Simulation summary

* Mo3Si in Pm-3n, #223, free-standing (100) slab, 0.43 nm thick,, 3-atomic-layer film at 300 K, mixed Mo–Si termination at each surface, current flow along the less conducting <100> direction in the film plane: PBEsol on rescaled r2SCAN geometries (remark: not checked against measurements) ballistic conductance per width (Fermi level shifted by -0.2 eV) 5.61 G₀/nm, ballistic conductance per width (Fermi level shifted by -0.1 eV) 5.78 G₀/nm, ballistic conductance per width (Fermi level shifted by +0.1 eV) 5.14 G₀/nm, ballistic conductance per width (Fermi level shifted by +0.2 eV) 5.17 G₀/nm